At the harmonic transition-state theory on optB88-vdW//rev-vdW-DF2 level, the reaction CuI* → Cu* + I* on Al-terminated θ-CuAl2(001) precovered with 15.7 Al per nm² (1.46 nm² cell) (remark: the same calculation in rev-vdW-DF2 missed its lab check on clean surfaces' barriers; the surface itself rearranges; an adsorbed state may be short-lived) shows a log10 of the reverse reaction rate per site in s⁻¹ at unit coverages and 300 °C of 10.5.
According to optB88-vdW//rev-vdW-DF2, SiH2I2 adsorbed on Si-terminated NbSi2(10-12) precovered with 7.8 CH3O per nm² (1.53 nm² cell) (remark: the same calculation in rev-vdW-DF2 missed its lab check on clean surfaces; the surface itself rearranges; it may split as it lands; an adsorbate has partly split; an adsorbed state may be short-lived; it binds differently on the clean surface) has a ΔE_ads relative to the clean surface (positive = weaker adsorption) of 0.97 eV.
According to HSE06, missing N atom near the interface of a Si3N4 film on GaN(1-100) (1.3 Å into the amorphous Si3N4 from interface 2, at a site bonded to 3 Si) (remark: one site in one model; shallow levels aren't counted; the defect moves or rebonds away from this site) has a thermodynamically stable charge state for EF at the GaN valence band maximum of 3 e and a stable charge q at the GaN conduction-band edge Fermi level position of 1 e.
At the RPBE ΔSCF on r2SCAN+rVV10 geometries level, a Cl atom (in Cl4Ta; bonded to Ta; one of 2 alike) of the adsorbed product of the step TaCl5 → TaCl4* + Cl* on pristine Pt(111) (coverage 0.94 per nm²) (remark: not checked against measurements; the program warned about the relaxation's electronic state; the product may have lower forms) shows a ΔEB(Cl 2p3/2) + Φ(adsorbate-free surface), relative to the average over 5 Cl bonded to Ta in gaseous TaCl5 of -2.28 eV.
According to r2SCAN, F occupying the oxygen site in amorphous 3:1:1 In-Ga-Zn oxide (at an O site originally bonded to Zn at 2.07 Å, In at 2.12 Å, In at 2.16 Å, In at 2.22 Å) (remark: a learned potential made the glass; not checked against measurements; one site in one model) has a Fermi level, counted upwards from the conduction band minimum, at which the ion takes two electrons and parts into a neutral O vacancy and a distant ion (charge +1) of 0.82 eV.
According to harmonic transition-state theory on r2SCAN+rVV10//rev-vdW-DF2, the reaction Mo(NH3)(CO)6* → Mo(NH3)(CO)5* + CO* on Mo/N-terminated β-Mo2N(001) (remark: the same calculation in rev-vdW-DF2 missed its lab check on barriers; the path may rise further; only an estimate, as no saddle converged) has a log10 of the forward rate coefficient in s⁻¹ at 200 °C of 12.2, a log10 of the forward rate coefficient in s⁻¹ at 300 °C of 12.2, a log10 of the forward rate coefficient in s⁻¹ at 400 °C of 12.2 and a log10 of the reverse reaction rate per site in s⁻¹ at unit coverages and 300 °C of -12.8.
At the r2SCAN + T-matrix and Boltzmann transport level, interstitial W in BN in F-43m (neutral, 1e20 defects/cm³) (remark: this method missed its lab check) shows a phonon thermal conductivity at 200 K of 190 W/(m K), a phonon thermal conductivity at 400 K of 144 W/(m K) and a phonon thermal conductivity at 600 K of 140 W/(m K).
According to rev-vdW-DF2 on r2SCAN+rVV10 geometries, the reaction Si-O + CH3OH → Si-OCH3 + H-O of one molecule with one Si-O bond in amorphous SiOCN network in which 11% of the atoms are hydrogen (simulation cell Si40O40N18C10H14) (at one 1.6 Å bond picked as typical, with the attacked Si bonded to 3 O and 1 C, and the leaving O to 2 Si at an angle of 120° to the bond) (remark: not checked against measurements; the glass is a bond-switching model) has a relative energy ΔE of the reactant complex (free gas + empty glass = 0) of -0.80 eV.